- Sr2MgBiSb (strontium magnesium bismuth antimonide) (No. 36): r2SCAN+rVV10 and r2SCAN effective e33 along the optimum direction 0.73 C/m², maximum longitudinal piezoelectric strain coefficient 40.8 pC/N, largest piezoelectric shear constant d 49.5 pC/N, abs(dh) 14.8 pC/N, piezoelectric voltage constant g33 maximized over crystal orientation 228 mV m/N, largest electromechanical coupling k_t² 10.5 %
- CoMnO4 (Pmc21): r2SCAN+U+rVV10 and HSE06 effective e33 along the optimum direction 0.07 C/m², maximum longitudinal piezoelectric strain coefficient 2.6 pC/N, largest piezoelectric shear constant d 7.1 pC/N, abs(dh) 0.4 pC/N, piezoelectric voltage constant g33 maximized over crystal orientation 24.7 mV m/N, largest electromechanical coupling k_t² 0.0 %
- intermetallic MgTiNi2Bi2 (No. 122): r2SCAN effective e33 along the optimum direction 0.32 C/m², maximum longitudinal piezoelectric strain coefficient 3.0 pC/N, largest piezoelectric shear constant d 5.3 pC/N, abs(dh) 0.0 pC/N, piezoelectric voltage constant g33 maximized over crystal orientation 10.2 mV m/N, largest electromechanical coupling k_t² 0.2 %
- KGeON (No. 29): r2SCAN effective e33 along the optimum direction 0.10 C/m², maximum longitudinal piezoelectric strain coefficient 1.6 pC/N, largest piezoelectric shear constant d 2.9 pC/N, abs(dh) 0.5 pC/N, piezoelectric voltage constant g33 maximized over crystal orientation 27.9 mV m/N, largest electromechanical coupling k_t² 0.1 %